[WC] Si₅GeC₆ in P31m (remark: doubtful: it includes the strain energy of another functional's geometry): mixing energy relative to GeC and SiC in the P-6m2 structure = -0.264 meV atom⁻¹